First-principles data

Within r2SCAN meta-GGA, Be5Te3Se2 (I-4m2) is found to have a maximum Pockels coefficient r_max of 0.34 pm/V, a largest product of the cubed refractive index and the Pockels coefficient of 5.58 pm/V and a maximum electro-optic figure of merit n³r/ε (ε along the field) of 0.68 pm/V.

Within r2SCAN meta-GGA, CaAl2SiN4 (Pmn2_1, no. 31) is found to have a maximum Pockels coefficient r_max of 0.38 pm/V, a largest product of the cubed refractive index and the Pockels coefficient of 3.59 pm/V and a maximum electro-optic figure of merit n³r/ε (ε along the field) of 0.39 pm/V.

MgAl2SiN4 (I-42m, no. 121) was studied in r2SCAN meta-GGA, where its maximum Pockels coefficient r_max equals 0.80 pm/V, its largest product of the cubed refractive index and the Pockels coefficient equals 6.88 pm/V and its maximum electro-optic figure of merit n³r/ε (ε along the field) equals 0.82 pm/V.

Within r2SCAN meta-GGA, wurtzite AlAs (P63mc) is found to have a maximum Pockels coefficient r_max of 0.75 pm/V, a largest product of the cubed refractive index and the Pockels coefficient of 18.4 pm/V and a maximum electro-optic figure of merit n³r/ε (ε along the field) of 1.73 pm/V.

MgBe2Te3 (Cc) was studied in r2SCAN and r2SCAN+rVV10, where its maximum Pockels coefficient r_max equals 0.47 pm/V, its largest product of the cubed refractive index and the Pockels coefficient equals 7.47 pm/V and its maximum electro-optic figure of merit n³r/ε (ε along the field) equals 0.91 pm/V.

Zn2GeSiN4 (P2_1, no. 4) was studied in r2SCAN meta-GGA, where its maximum Pockels coefficient r_max equals 0.27 pm/V, its largest product of the cubed refractive index and the Pockels coefficient equals 3.20 pm/V and its maximum electro-optic figure of merit n³r/ε (ε along the field) equals 0.34 pm/V.

Within r2SCAN meta-GGA, GeSi3 (P-4m2, no. 115) is found to have a maximum Pockels coefficient r_max of 0.02 pm/V, a largest product of the cubed refractive index and the Pockels coefficient of 0.85 pm/V and a maximum electro-optic figure of merit n³r/ε (ε along the field) of 0.07 pm/V.

BeGeN2 (I-42d) was studied in r2SCAN meta-GGA, where its maximum Pockels coefficient r_max equals 0.13 pm/V, its largest product of the cubed refractive index and the Pockels coefficient equals 1.38 pm/V and its maximum electro-optic figure of merit n³r/ε (ε along the field) equals 0.15 pm/V.

MgAl4S7 (Pmn2_1, no. 31) was studied in r2SCAN meta-GGA, where its maximum Pockels coefficient r_max equals 0.61 pm/V, its largest product of the cubed refractive index and the Pockels coefficient equals 4.98 pm/V and its maximum electro-optic figure of merit n³r/ε (ε along the field) equals 0.73 pm/V.